Calculated properties

We ran DFT-LDA on ThPdSn [F-43m] and found that its lowest zone-center optical phonon frequency (negative if imaginary) is 135.0 1/cm.
When ordered Hf0.4Zr0.6O2 [R-3m] (+3% biaxial strain in the (11-20) plane) is calculated with DFT (PBE), the c lattice constant is 45.49 angstrom, the density ρ is 7.660 g/cc, the mean nearest-neighbor separation is 2.203 angstrom, the shortest O–neighbor distance in the first coordination shell is 2.196 angstrom, the distance from oxygen to the furthest atom in its first coordination sphere is 2.296 angstrom and the out-of-plane strain ε⊥ for the (11-20) orientation is -2.564 %.
We ran DFT (PBEsol) on CdZnSeTe [P3m1] (+1.6% uniaxial strain along [11-20], other dimensions held) (remark: without LO-TO splitting) and found that its highest optical phonon frequency at Γ is 201 1/cm.
When NaPO3 [R3m] (on the lattice of AgPO3) is calculated with r2SCAN meta-GGA, the CBM effective mass is 0.57 m_e.